Within RPBE, a (100)-oriented Ag2GeTe2Se surface [Cmc21] (remark: relaxed again to a volume 10% larger than its try's) is found to have an adsorption energy of H by RPBE of 0.77 eV.

As2TeSe2 [P21/c] was studied in r2SCAN+rVV10, where its volume equals 27.8 Å³/atom.

a (010)-oriented Mn3Zn11 surface [Immm] was studied in r2SCAN meta-GGA, where its adsorption energy of whole H2O in r2SCAN equals -0.37 eV.

Within r2SCAN meta-GGA, Cs2Zr3Te6 [C2/m] is found to have a magnetic moment of 0.00 μB/atom.

Mg7Sb10O18Br8 [P-1] was studied in r2SCAN+U+rVV10, where its magnetic moment equals 0.00 μB/atom.

Within r2SCAN+rVV10, Li6AuIn [R-3m] is found to have a shear modulus of 10 GPa and a Young's modulus of 28 GPa.

Within PBE0, Ga2Si2O7 [P21/c] is found to have a magnetic moment of 0.00 μB/atom.

Within r2SCAN+rVV10, ZnSnSb2 [I-42d] is found to have a formation energy of -0.08 eV/atom.

The (031) surface of Hf2Ti3Ge4 [Pnma] was studied in r2SCAN meta-GGA, where its surface energy equals 1.96 J/m2.

Cu8Ga7VO16 [C2/m] was studied in r2SCANh, where its formation energy equals -1.60 eV/atom.

Cs2Sn2O3 [I213] was studied in HSE06 hybrid DFT, where its calculated least direct gap equals 2.22 eV and its calculated band gap with spin-orbit coupling equals 2.12 eV.

Within HSE06 hybrid DFT, Pd(AsF6)2 [P-1] is found to have a calculated least direct gap of 4.30 eV.

Gd(SeO3)Cl [Pnma] was studied in r2SCAN meta-GGA, where its density equals 4.61 g/cm³, its energy above competing phases equals -48 meV/atom and its cohesive energy equals 4.91 eV/atom.

potassium diselenide [P-62m] was studied in r2SCAN+rVV10, where its density equals 2.90 g/cm³ and its cohesive energy equals 2.92 eV/atom.

Within r2SCAN+rVV10, YScO2 [R-3m] is found to have a formation energy of -3.20 eV/atom.

Within HSE06 hybrid DFT, MgGa2SiN4 [I-42m] is found to have a magnetic moment of 0.00 μB/atom.

Within r2SCAN+rVV10, Mg2HgCdSe4 [I-42m] is found to have a formation energy of -0.96 eV/atom.

NaPb2Se3 [Immm] was studied in r2SCAN+rVV10, where its bulk modulus equals 45 GPa.

RbNa2Au3Bi2 [R-3m] was studied in r2SCAN+rVV10, where its formation energy equals -0.36 eV/atom.

Ba3P4 [Fdd2] was studied in r2SCAN+rVV10, where its formation energy equals -1.18 eV/atom.

TlCaBr3 [Pnma] was studied in r2SCAN meta-GGA, where its volume equals 33.6 Å³/atom.

Within r2SCAN+rVV10, a (010)-oriented CdIn4Sb4Se surface [Imm2] is found to have a semilocal ionisation energy of 4.72 eV and a semilocal electron affinity of 4.42 eV.

A He_i center in Zr3Al3C [Fd-3m] was studied in r2SCAN meta-GGA, where its binding energy of one added He atom equals -2.19 eV, its volume that one added He atom takes up equals 0.1 Å³ and its change of the cell's net moment with one He atom added equals 0.00 μB.

Within r2SCAN+rVV10, Cs3Na(O2)4 [I-42m] is found to have a largest atomic moment of 0.33 μB, a magnetisation of 0.00 T and a lead of parallel spins over the best other order of -2 meV per magnetic atom.

NbBO4 [I41/amd] was studied in the study of doping limits (r2SCAN, against HSE06's band edges), where its n-type doping limit below the conduction-band bottom equals -0.74 eV and its p-type doping limit above the valence-band top equals 1.00 eV.

Y5S7 [C2/m] was studied in r2SCAN meta-GGA, where its mean surface energy of the equilibrium shape equals 0.69 J/m², its share of the equilibrium shape on its main form of face equals 54 %, its flatness of the equilibrium shape equals 1.084, its elongation of the equilibrium shape equals 1.02, its sphericity of the equilibrium shape equals 0.87 and its formation energy of a 5 nm particle equals -2.259 eV per atom.

Ni32B [P-43m] (spin polarisation off) was studied in r2SCAN meta-GGA, where its volume equals 10.4 Å³/atom.

Hf2Cu2In [P42/mnm] was studied in r2SCAN+rVV10, where its volume equals 17.1 Å³/atom.

InGa2AlO6 [Cm] was studied in HSE06 hybrid DFT, where its calculated band gap equals 4.08 eV.

The (010) surface of Ti3Nb2Mo [P21/m] was studied in r2SCAN meta-GGA, where its work function equals 4.50 eV.

a (100)-oriented ThIrSi3 surface [I4mm] was studied in r2SCAN meta-GGA, where its work function equals 4.03 eV.

Ti5Bi [P21/m] was studied in r2SCAN+rVV10, where its formation energy equals -0.13 eV/atom.